Simulation summary

Q: What does ωB97X-D3(BJ) give for the gas-phase protolysis Ni(CH2CHCH2)2 + CH3C(O)OH → Ni(CH2CHCH2)(CH3C(O)O) + CH3CHCH2?
A: The distance between the newly bonded Ni and O atoms in the first product is 1.96 Å, the Ni-O Mayer BO (bond formed, product 1) is 1.03, the first product's Hirshfeld charge on nickel is 0.18 e, the H-C bond length in the second product (bond formed by the reaction) is 1.10 Å and the H–C Mayer bond order in the second product (new bond) is 0.96.

Q: What does ωB97X-D3(BJ) give for the gas-phase protolysis Ni(CH2CHCH2)Cp + CH3CH2OH → Ni(CH2CHCH2)(CH3CH2O) + CpH?
A: The distance between the newly bonded Ni and O atoms in the first product is 1.74 Å, the Ni-O Mayer BO (bond formed, product 1) is 0.89, the first product's Hirshfeld charge on nickel is 0.19 e, the H-C bond length in the second product (bond formed by the reaction) is 1.11 Å and the H–C Mayer bond order in the second product (new bond) is 0.92.